Simulation summary

W2AlRh (space group Pmm2, No. 25)
functional: LDA
formation energy per atom: -0.1 eV atom⁻¹

Mg3HgO4 (space group P-6m2)
functional: LDA
formation energy per atom: -2.2 eV atom⁻¹

MoNi4 (space group I4/m)
functional: PET-OMat-S (machine-learned potential)
formation energy per atom: -0.1 eV atom⁻¹

antiperovskite Co3MgC
functional: GGA-PBEsol
formation energy per atom: -0.1 eV atom⁻¹

Sn4AsI5 (space group C2/m)
functional: HSE
formation energy per atom: -0.4 eV atom⁻¹

PtAu2Zn3 (space group P4/mmm)
functional: PET-MAD-S 1.6 (machine-learned potential)
formation energy per atom: -0.4 eV atom⁻¹

Cd2Nb2S7 (space group C2/m, No. 12)
functional: PET-OMat-S (machine-learned potential)
formation energy per atom: -0.6 eV atom⁻¹

TaNbVSi6 (space group P2)
functional: r²SCAN
formation energy per atom: -0.5 eV atom⁻¹

MgZrIrIn (space group F-43m)
functional: BLYP
formation energy per atom: -0.5 eV atom⁻¹

InGa4As5 (space group I-4m2)
functional: r2SCAN+D4
formation energy per atom: -0.4 eV atom⁻¹

W2VC2Si (space group Amm2, No. 38)
functional: HSE
remark: doubtful: it includes the strain energy of another functional's geometry
formation energy per atom: -0.1 eV atom⁻¹

InGa3P2Sb2 (space group P-4m2)
functional: PET-OMAD-S (machine-learned potential)
formation energy per atom: -0.2 eV atom⁻¹

TaNbCo (space group Fmmm, No. 69)
functional: SevenNet-l3i5 (machine-learned potential)
formation energy per atom: -0.2 eV atom⁻¹

Ca2SeTe (space group R-3m, No. 166)
functional: LAK
remark: doubtful: it includes the strain energy of another functional's geometry
formation energy per atom: -2.0 eV atom⁻¹

Mg3CuGa3Ge2 (space group P-62m, No. 189)
functional: r2SCAN+SOC
formation energy per atom: -0.1 eV atom⁻¹

TiCu2Ir (space group Pmm2, No. 25)
functional: LDA
remark: doubtful: it includes the strain energy of another functional's geometry
formation energy per atom: -0.3 eV atom⁻¹